{"compound": "Si: silicon with 2 C and 1 H added, and 2 Si removed, in charge state +1, structure c23e7e", "method": "PBEsol", "energy change from the start [eV]": -2.23}